DFT results

With DFT (r2SCAN), we obtain for BaSnO2 (space group P21/c) a density of 6.04 g/cm³, an energy above competing phases of 89 meV/atom and a cohesive energy of 4.94 eV/atom.
With strained cells' levels (r²SCAN, without spin-orbit coupling), we obtain for Tl2CuZnScTe4 (space group R3m, No. 160) (temperature: 600, bands: hse06, carriers: holes, doping: 19) a holes' deformation potential of 2.7 eV.
Calculations on CaGe2As2 (space group R-3m, No. 166) with r²SCAN+rVV10 yield a bulk modulus of 56 GPa.
Calculations on Nb3Mo4(10-14) surface (space group R-3m, No. 166) with DFT (r2SCAN) yield a surface energy of 3.0 J/m².
With hybrid DFT (HSE06), we obtain for YAlO3 (space group P63cm, No. 185) a calculated least direct gap of 5.69 eV.
Calculations on Li5Sc4TaIr4HgSn5 (space group I-4) with DFT (r2SCAN) yield a density of 9.57 g/cm³, an energy above competing phases of -16 meV/atom and a cohesive energy of 4.57 eV/atom.
With hybrid DFT (HSE06), we obtain for MgZnGe2As4 (space group P2221, No. 17) a calculated least direct gap of 1.18 eV.
With rev-vdW-DF2, we obtain for Tl2MgF4 (space group I4/mmm, No. 139) an energy of formation of -2.6 eV per atom.
With DFT (r2SCAN), we obtain for AlGe2Si2As (space group P3m1, No. 156) a shear modulus of 56 GPa and a Young's modulus of 135 GPa.
Calculations on La2MgZrS6 (space group P21/c) with MPB, on r²SCAN+rVV10 with the gap of HSE06 yield a shortest wavelength at which a waveguide's dispersion is anomalous of 751 nm.
With DFT (r2SCAN), we obtain for Sc2GaC (space group P63/mmc, No. 194) a net moment of 0.0 μB per atom.
With r²SCAN with the gap of G0W0@r²SCAN, with independent particles, we obtain for KTaN2 (space group I-42d) (gap: G0W0, wavelength: 248, period: 100, width: 30, height: 150) a film's refractive index n at 248 nm of 2.70 and a film's extinction coefficient k at 248 nm of 1.62.
Calculations on CaHg3Ti4O12 (space group R3, No. 146) with r²SCANh yield an energy of formation of -2.5 eV per atom.
With r²SCAN+rVV10, we obtain for Sr3SnS4 (space group R3m, No. 160) a volume of 27 Å³ per atom.
Calculations on Ca4N2F (space group P4/mmm, No. 123) with DFT (r2SCAN) yield a net moment of 0.1 μB per atom.
Calculations on Pb2ScSbO6 (space group Pa-3, No. 205) with DFT (r2SCAN) yield a volume of 13 Å³ per atom.
Calculations on ScAlTeO6 (space group P42nm, No. 102) (gap: HSE06, wavelength: 589, thickness: 500) with HSE06 (with r²SCAN's spin-orbit coupling added) yield a calculated band gap with spin-orbit coupling of 4.29 eV and a calculated excess of the least direct gap over the band gap with spin-orbit coupling of 0.00 eV.
Calculations on (OF2)(CF4) (space group Cm, No. 8) with hybrid DFT (HSE06) yield a calculated least direct gap of 6.17 eV.
With G0W0@r²SCAN, we obtain for Al4CON2 (space group I-42m, No. 121) a calculated least direct gap by G0W0 with spin-orbit coupling of 4.26 eV and a calculated excess of the least direct gap over the band gap by G0W0 with spin-orbit coupling of 0.56 eV.
With DFT (r2SCAN), we obtain for ErPd5As(112) surface (space group P4/mmm, No. 123) a surface energy of 1.4 J/m².
Calculations on Ti4NbN4 (space group Cm) with isotropic Eliashberg theory in r²SCAN yield a superconducting temperature by isotropic Eliashberg theory in r2SCAN, with any correction for spin-orbit coupling of 3.8 K.
Calculations on 2H-BaNiO3 (space group P63/mmc, No. 194) with r²SCAN+U yield a net moment of 0.0 μB per atom.
Calculations on RaMg2P2 (space group P-3m1, No. 164) (temperature: 300, grain: 50) with Boltzmann equation in PET-MAD, on a structure that the potential relaxed and DFT didn't yield a share of the lattice thermal conductivity that is tunnelling between modes at 300 K by the Boltzmann equation in a learned potential of 1.84 %, a share of the heat-carrying phonons' scattering that is by four-phonon collisions at 300 K by the Boltzmann equation in a learned potential of 12.4 %, a free path beyond which half of the heat is carried at 300 K by the Boltzmann equation in a learned potential of 11.8 nm, a lattice thermal conductivity along a at 300 K by the Boltzmann equation in a learned potential of 4.98 W/(m K), a lattice thermal conductivity along b at 300 K by the Boltzmann equation in a learned potential of 4.98 W/(m K) and a lattice thermal conductivity along c at 300 K by the Boltzmann equation in a learned potential of 2.55 W/(m K).
Calculations on ScNb3O6 (space group R32) with DFT (r2SCAN) yield an energy of formation of -2.9 eV per atom.